r²SCAN+rVV10 predicts that a Ru atom (bonded to 7 C) of intact adsorbed tricarbonyl(1,3-cyclohexadiene)ruthenium on hydroxylated m-ZrO2(-111) at a bridging OH coverage of 4.5 nm⁻² (adsorbed at a surface density of 0.75 × 10¹⁴ per cm²) has a shortest Ru–C bond length of 1.90 Å, a longest Ru–C bond length of 2.24 Å and a height along the surface normal, measured from the adsorbate-free slab's topmost heavy atom of 2.8 Å.